Computed values

crystal  symmetry  system  functional  remark  result
monoclinic SrTiSiO$_{5}$  C2/c  -  PBE0  -  average volume per atom 12.1 Å³/atom
monoclinic Bi$_{3}$Ti$_{3}$O$_{11}$  P2/c  (010) slab  r2SCAN  perhaps lowered by a distortion  surface energy 0.83 J m⁻²
rhombohedral LaCuO$_{3}$  -  -  r2SCAN  -  theoretical density 7.22 g/cm^3; Fermi-level density of states 0.26 per eV per atom
Zn5BeSe4Br4  P222  -  G0W0@r²SCAN (with r²SCAN's spin-orbit coupling added)  -  calculated minimum direct band gap (G0W0+SOC) 3.28 eV; calculated energy difference between the lowest direct and fundamental quasiparticle gaps (G₀W₀ including spin–orbit coupling) 0.00 eV
trigonal Ta$_{2}$VMn$_{3}$  P$\bar{3}$m1  (12$\bar{3}$2) slab, NM calculation  r2SCAN  -  surface energy 3.52 J m⁻²
Al2Te3  Imm2  -  an independent-particle absorption spectrum (r²SCAN+rVV10, shifted to HSE06's gap)  -  calculated energy of the absorption threshold above the fundamental gap 0.46 eV; birefringence at 589 nm 0.030; refractive index at 589 nm 2.96
delafossite copper scandium oxide  R$\bar{3}$m  -  r²SCAN+U+rVV10  -  theoretical density 4.61 g/cm^3; formation energy with respect to competing phases 7 meV per atom
monoclinic GeSeS  P2$_{1}$/c  (001) slab  r2SCAN  -  ionisation energy 6.34 eV